{"compound": "hydroxylated wurtzite ZnO(0001) (5.6 bridging OH/nm²)", "system": "surface Zn atom (bonded to 4 O, and to N of the adsorbate; 0.7 Å below the adsorbate-free surface's top heavy atom) beside the adsorbed product of the step O-H* + Sn(NMe2)4 → O-Sn(NMe2)3* + HNMe2, surface concentration Γ = 0.92 nm⁻²", "method": "r2SCAN ΔSCF on r2SCAN+rVV10 geometries", "remark": "its lab check passed, but had no case like this; the slab has an unscreened polarization field; the product may have lower forms", "Zn 2p3/2 final-state shift vs. the substrate line [eV]": 0.35}